DFT results

HISS run on RbGeH3 (P21/m) finished: polycrystalline shear wave velocity = 1.521 km/s, elastic Debye temperature θD = 188.5 K
vdW-DF2 run on monoclinic BaSn₂O₃ (C2/c) finished: polycrystalline shear wave velocity = 1.845 km/s, elastic Debye temperature θD = 215.3 K
PBEsol run on triclinic WHfTiO₆ (P1) finished: polycrystalline shear wave velocity = 1.292 km/s, elastic Debye temperature θD = 157.6 K
r2SCAN+D3(BJ) run on Hf2InN2 (P2/m) finished: polycrystalline shear wave velocity = 2.548 km/s, elastic Debye temperature θD = 330.1 K
PBEsol run on monoclinic Ag₃ScIn₂Te₆ (C2) finished: polycrystalline shear wave velocity = 1.322 km/s, elastic Debye temperature θD = 139.0 K
PBEsol run on monoclinic CsRbAuSb (P2₁/m) finished: polycrystalline shear wave velocity = 1.039 km/s, elastic Debye temperature θD = 102.8 K
PBEsol run on triclinic Ga₃Bi₃Te₄Se₂ (P1̄) finished: polycrystalline shear wave velocity = 1.924 km/s, elastic Debye temperature θD = 208.5 K
PBEsol run on orthorhombic Mg₂Cd₃Se₂Te₃ (Imm2) finished: polycrystalline shear wave velocity = 1.654 km/s, elastic Debye temperature θD = 176.0 K
SevenNet-l3i5 (machine-learned potential) run on Cd2HgZnTeSe2S (Pm) finished: polycrystalline shear wave velocity = 1.589 km/s, elastic Debye temperature θD = 173.5 K
SevenNet-l3i5 (machine-learned potential) run on orthorhombic Al₅BiAs₂Se₃ (Pmm2) finished: polycrystalline shear wave velocity = 2.039 km/s, elastic Debye temperature θD = 226.2 K
PET-OMat-S (machine-learned potential) run on monoclinic Y₄GaSi₃ (Cm) finished: polycrystalline shear wave velocity = 3.476 km/s, elastic Debye temperature θD = 406.8 K
PET-OMAD-S (machine-learned potential) run on triclinic W₂Al₂S₃O₅ (P1) finished: polycrystalline shear wave velocity = 3.252 km/s, elastic Debye temperature θD = 459.9 K
HSE06 run on orthorhombic Si₃CSn₂ (Imm2) finished: polycrystalline shear wave velocity = 3.440 km/s, elastic Debye temperature θD = 415.7 K
SevenNet-l3i5 (machine-learned potential) run on monoclinic Ti₂TaW₅ (C2/m) finished: polycrystalline shear wave velocity = 1.872 km/s, elastic Debye temperature θD = 248.4 K
r²SCAN run on monoclinic Ag₂PbSiS₂Se₂ (C2) finished: polycrystalline shear wave velocity = 1.510 km/s, elastic Debye temperature θD = 175.2 K
rVV10 run on monoclinic RbHI₂ (C2/c) finished: polycrystalline shear wave velocity = 0.941 km/s, elastic Debye temperature θD = 92.16 K
PBEsol run on orthorhombic Cs₂MgI₃Cl (Immm) finished: polycrystalline shear wave velocity = 1.169 km/s, elastic Debye temperature θD = 114.2 K
HSE06 run on orthorhombic Mg₃Se₂Te (Imm2) finished: polycrystalline shear wave velocity = 2.154 km/s, elastic Debye temperature θD = 235.3 K
MACE-MPA-0 (machine-learned potential) run on Y6CrIn2N3 (C2/m) finished: polycrystalline shear wave velocity = 2.729 km/s, elastic Debye temperature θD = 329.0 K
PBEsol run on monoclinic Ga₂SeTe₂ (Cc) finished: polycrystalline shear wave velocity = 1.819 km/s, elastic Debye temperature θD = 195.2 K
PBEsol run on rhombohedral MgLu₂IrO₆ (R3̄) finished: polycrystalline shear wave velocity = 2.341 km/s, elastic Debye temperature θD = 344.5 K
PBEsol run on monoclinic SrSnHgO₂I₂ (Cm) finished: polycrystalline shear wave velocity = 1.589 km/s, elastic Debye temperature θD = 181.4 K
PBEsol run on orthorhombic SrAl₂Te₄ (Cccm) finished: polycrystalline shear wave velocity = 1.873 km/s, elastic Debye temperature θD = 194.5 K
PBEsol run on orthorhombic GeSi₅ (Cmc2₁) finished: polycrystalline shear wave velocity = 4.120 km/s, elastic Debye temperature θD = 486.5 K
SevenNet-0 (machine-learned potential) run on cubic ordered CoSn₁.₅Ge₀.₅ (Pn3̄m) finished: polycrystalline shear wave velocity = 1.572 km/s, elastic Debye temperature θD = 198.7 K
PBEsol run on monoclinic Ta₄GeP₃ (C2) finished: polycrystalline shear wave velocity = 3.105 km/s, elastic Debye temperature θD = 409.2 K
PBEsol run on monoclinic Gd₃KNa₂S₆ (C2/m) finished: polycrystalline shear wave velocity = 2.550 km/s, elastic Debye temperature θD = 292.9 K
MACE-MPA-0 (machine-learned potential) run on tetragonal Ba₂Sr₂ZnAu (P4̄m2) finished: polycrystalline shear wave velocity = 1.254 km/s, elastic Debye temperature θD = 119.9 K
PET-OMAD-S (machine-learned potential) run on triclinic KCdSbBrCl₅ (P1) finished: polycrystalline shear wave velocity = 1.277 km/s, elastic Debye temperature θD = 135.6 K
PBEsol run on hexagonal Gd₂Cu₂GeSn (P6̄m2) finished: polycrystalline shear wave velocity = 2.438 km/s, elastic Debye temperature θD = 295.4 K
PET-OMat-S (machine-learned potential) run on cubic Cd₄S₃O (P4̄3m) finished: polycrystalline shear wave velocity = 1.859 km/s, elastic Debye temperature θD = 217.6 K
PET-OMat-S+D3(BJ) (machine-learned potential) run on orthorhombic Al₂Ga₂As₃Sb (Amm2) finished: polycrystalline shear wave velocity = 2.796 km/s, elastic Debye temperature θD = 319.3 K